[r2SCAN] Eu-Y-Tl compound EuYTl₂ (space group P4/mmm, no. 123): saturation magnetization = 0.71 T, spin polarisation at the Fermi level = 21 %